Crystal; Symmetry; Case; Functional; Remark; Quadrupole coupling eQVzz/h of ¹⁴N [MHz]; Net spin on the atom (in its Voronoi cell) [electrons]
beta-Si3N4; P63/m; O on N's site next to P on Si's site, charge +1, spin 1/2, on the N site with 3 Si at a mean 1.73 Å, about Cs symmetry, nucleus: N with 1 P at 1.65 Å and 2 Si at 1.78 Å, 1.65 Å from the atom with the most spin; r2SCAN on HSE06 geometries; this charge is never the stable one; -2.32; 0.133
wurtzite aluminium nitride; P6₃mc, #186; interstitial aluminum, charge +2, spin 1/2, about C3v symmetry, nucleus: N with 4 Al at 1.88 to 1.90 Å, 4.72 Å from the atom with the most spin, mean of 3 alike; DD-PBE0 on HSE06 geometries; this charge is never the stable one; 0.09; 0.004